DFT results

cubic BAs [F$\bar{4}$3m, no. 216], As-on-B antisite defect next to the H interstitial, global-minimum configuration found for each charge state | r2SCAN (remark: not checked against measurements) | (0/-) defect level above the top of the valence band: 1.31 eV | pressure coefficient of the energy separation from the VBM up to the (0/-1) level: 1 meV/GPa | shift per unit pressure of the (0/-1) trap depth measured from the conduction band edge, E$_{C}$ − E$_{T}$: -8 meV/GPa
gaseous BFBr, name: bromofluoroboron | PBE0-D3(BJ)//ωB97X-D3(BJ) (remark: not checked against measurements) | IP_vert: 9.33 eV | EA_vert: 0.75 eV | adiabatic electron affinity: 1.44 eV | vertical detachment energy of the anion: 2.89 eV
system of two uncharged Rh atoms in free space, lowest state found, head-on (180° c.m. scattering), c.m. energies | scalar-relativistic r2SCAN (remark: not checked against measurements) | distance of closest approach at 1000 eV: 0.692 angstrom | distance of closest approach at 3000 eV: 0.4944 angstrom
a Si dangling bond (backed by three Si) near the interface of Si2N2O on Si(001), 1.0 Å into the Si from interface 2, total charge 0, reaction: Si• + H2 → Si-H + H | HISS + transition-state theory with a kT/h prefactor (remark: one path at one site in one model; the released atom ends up bonded, not free; an end point may not be fully relaxed; the same calculation in HSE06 missed its lab check) | log10 k$_{f}$ (k$_{f}$ in s⁻¹, ZPE-corrected) at 125 °C: 3.7 | log10 k$_{f}$ (k$_{f}$ in s⁻¹, ZPE-corrected) at 400 °C: 7.7
substoichiometric polar Pca2_1 HfO$_{2}$ with uncompensated oxygen vacancies occupying 3.12% of the O sublattice, in-plane lattice fixed to that of the (001)-oriented polar phase under 0% biaxial strain, own lowest-energy orientation, Hf$_{32}$O$_{62}$ supercell | r2SCAN+rVV10 | Bader charge of Hf (average): 2.65 e | Bader charge of O (average): -1.37 e
the gas-phase reaction NH3 + cyclo[CH2SiH2CH2SiH2] → CH3SiH2CH2SiH2NH2, second reactant: a molecular model of a carbosilane ring of two Si; surface modeled: a low-k organosilicate | r2SCAN-D4//ωB97X-D3(BJ) (remark: not checked against measurements) | enthalpy of activation at 298 K (singlet pathway, from separated reactants): 122.7 kJ/mol
diamond (C), Ru at a substitutional site | r2SCAN with HSE06 band edges (remark: such peaks were too low in GaN) | luminescence band maximum for radiative capture of an electron by the defect with charge +1: 4.87 eV
amorphous phase of InGaZnO$_{4}$ (3 K/ps quench), O atom (bonded to 3 In and 1 Ga; 3.27 Å from the defect) at interstitial H (charge -1; as a hydroxyl; nearest metals Ga at 2.4 Å, Ga at 2.4 Å, In at 2.6 Å, In at 2.7 Å and In at 2.9 Å) | LAK on r2SCAN geometries (remark: such values missed their lab check; a learned potential made the glass; metals trap two of the electrons, and in HSE06 such forms are almost never as stable as charge +1) | ¹⁷O quadrupolar coupling constant C_Q: 1.45 MHz